First-principles data

We ran MACE-MPA-0 (machine-learned potential) on Sc2GaP (Cmcm, #63) ((001)-plane biaxial strain: +0.5%) and found that its volume is 19.8 Å³ per atom.
We ran DFT (PBEsol) on BeOsPb (I4mm, #107) and found that its shear modulus (Hill average) is 85.05 GPa, its Young's modulus (Hill average) is 210.7 GPa, its elastic constant C11 is 295.5 GPa, its elastic constant C12 is 103.5 GPa, its elastic constant C13 is 52.92 GPa and its elastic constant C33 is 222.9 GPa.
We ran PBEsol+D3 on RbPbSbCl6 (P312) (at 0.5 GPa) and found that its volume is 31.8 Å³ per atom.
We ran DFT (PBEsol) on PbSn2ZnS4 (Cm, #8) ((100)-plane biaxial strain: +3%) (remark: doubtful) and found that its static dielectric constant is 34.4.
When Ba2O2Te (C2/m, #12) is calculated with HSE06 hybrid DFT, the calculated band gap is 2.11 eV.
When MgTi2Zr (P4mm, #99) is calculated with LAK, the volume is 20.7 Å³ per atom.
When Si2N2O (Cmc21) (-3% biaxial strain in the (010) plane) is calculated with DFT (PBEsol), the energy relative to the unstrained cell is 21.01 meV/atom and the mean in-plane stress, positive in tension is -9.380 GPa.
We ran optB86b-vdW on Ni3AgAu2In6 (R-3) and found that its density of states within about 0.4 eV of the Fermi level is 0.467 states/eV per atom.
When Hf2NbAg (P4/mmm, #123) is calculated with rev-vdW-DF2, the formation energy is -0.03 eV per atom.
We ran SevenNet-0 (machine-learned potential) on LiMgBN2 (I-4m2, #119) and found that its volume is 12.9 Å³ per atom.
When CdMg3STe3 (R3m) is calculated with DFT (PBEsol), the bulk modulus is 42 GPa.
When Sr2H3Br (P-3m1) is calculated with SOGGA, the elastic Debye temperature is 317.1 K.